{"formula": "PbSnSSe(0 1 0) surface", "sg": "Cm", "case": "slab thickness = 18.8 Å", "xc": "DFT-HSE06", "calculated energy gap [eV]": 1.13}
{"formula": "SrZnO2(0 1 0) surface", "sg": "Pnma", "case": "slab thickness = 5.0 Å", "xc": "DFT-HSE06", "IP [eV]": 4.83}
{"formula": "Sc3Pt4In", "sg": "R-3m", "xc": "DFT-PBEsol", "volume per atom [Å3/atom]": 17.3}
{"formula": "MgZn4Cd3S2Se2Te4", "sg": "P1", "xc": "MACE-MPA-0+D3(BJ) (machine-learned potential)", "compression modulus [GPa]": 51}
{"formula": "Sr4CaO5", "sg": "I4/m", "case": "(110) surface, 16.9 Å film", "xc": "DFT-HSE06", "electron affinity χ [eV]": 0.86}
{"formula": "K5RbBr6", "sg": "Cm", "xc": "DFT-PBEsol", "volume per atom [Å3/atom]": 36.0}
{"formula": "Au9AgIn2", "sg": "P4/mmm", "case": "neutral indium interstitial, supercell size: 24 atoms", "xc": "DFT-r2SCAN", "DOS near E_F (about ±0.4 eV) [states/eV per atom]": 0.302}
{"formula": "BaMg4In8", "sg": "C2/m", "case": "neutral indium on the magnesium site (site 1 of 2), supercell size: 26 atoms", "xc": "DFT-PBEsol", "mean outward NN displacement Δr around the defect [angstrom]": 0.036, "maximum displacement of a host atom from its unrelaxed position [angstrom]": 0.061}